Computed values

At the GFN1-xTB (tight binding) level, anatase TiO₂ (space group #141) (-1.5% uniaxial strain along [100], other dimensions held) shows a strain energy of 1.646 meV atom⁻¹ and an axial stress under uniaxial loading (tensile positive) of -3.585 GPa.

According to DFT (r2SCAN), Na3Sc3Ga2N6 (space group P-6) (+0.8% biaxial strain in the (0001) plane) has a strain energy of 0.796 meV atom⁻¹ and a mean in-plane stress (negative in compression) of 1.293 GPa.

At the DFT (PBEsol) level, the Ba-Rh-Sn compound BaRh₂Sn (space group #194) (-3% biaxial strain in the (10-10) plane, other dimensions held) shows a strain energy of 16.50 meV atom⁻¹ and a mean in-plane stress (negative in compression) of -3.005 GPa.

According to PET-OMat-S (machine-learned potential), GeBi₂Se₄ (space group #166) (-0.8% biaxial strain in the (0001) plane) has a strain energy of 0.572 meV atom⁻¹ and a mean in-plane stress (negative in compression) of -0.439 GPa.

According to PET-OMat-S+D3(BJ) (machine-learned potential), Mo3S4Te2 (space group P3m1) (-3% biaxial strain in the (0001) plane) has a strain energy of 25.95 meV atom⁻¹ and a mean in-plane stress (negative in compression) of -6.517 GPa.

According to DFT-LDA, tin telluride (Sn₂Te₃) (space group #166) (+3.6% biaxial strain in the (0001) plane) (remark: doubtful) has a strain energy of 7.913 meV atom⁻¹.

According to DFT (PBEsol), CrSi (space group P213) (+1.5% biaxial strain in the (110) plane) has a strain energy of 7.156 meV atom⁻¹ and a mean in-plane stress (negative in compression) of 6.330 GPa.

According to HSEsol, phi-In₂Ag (space group #140) (+1.5% uniaxial strain along [110]) (remark: doubtful: the k-mesh, or the interpolation on it, may be too coarse) has a strain energy of -0.125 meV atom⁻¹ and an axial stress under uniaxial loading (tensile positive) of -0.057 GPa.

According to SevenNet-l3i5 (machine-learned potential), MoAu5 (space group P2/m) (-0.8% biaxial strain in the (001) plane) has a strain energy of 0.307 meV atom⁻¹ and a mean in-plane stress (negative in compression) of -0.356 GPa.

According to PET-OMat-S (machine-learned potential), plutonium platinum silicide (PuPt₂Si₂) (space group #129) (+1.5% biaxial strain in the (001) plane, other dimensions held) (remark: not the ground state) has a strain energy of 7.342 meV atom⁻¹ and a mean in-plane stress (negative in compression) of 4.291 GPa.

According to DFT (r2SCAN), Ti4MoGeSi2 (space group Imm2) (+2.4% biaxial strain in the (001) plane, other dimensions held) (remark: doubtful) has a strain energy of 16.26 meV atom⁻¹.

According to SevenNet-l3i5 (machine-learned potential), yttrium copper oxide (YCuO₃) (space group #167) (+1.6% biaxial strain in the (0001) plane, other dimensions held) has a strain energy of 7.137 meV atom⁻¹ and a mean in-plane stress (negative in compression) of 6.317 GPa.